Calculated properties

OsSbSe [Pbca, #61] by r²SCAN+rVV10 => K$_0$ 156 GPa
BiO$_4$Tl [Pmc2$_1$, #26] by r²SCAN => K$_0$ 39 GPa